Computed values

Within r2SCAN+rVV10, Hf3P4 [I-43d] is found to have a net magnetic moment μ of 0.00 Bohr magnetons per atom.

Sn3BN5 [P21/m] was studied in DFT (r2SCAN), where its ρ equals 6.94 g cm⁻³ and its E_coh equals 4.47 eV atom⁻¹.

Sr5GeAs2 [P-1] was studied in hybrid DFT (HSE06), where its calculated band gap equals 0.18 eV.

Within DFT (r2SCAN), Cu2PtSi [P1] is found to have a net magnetic moment μ of 0.00 Bohr magnetons per atom.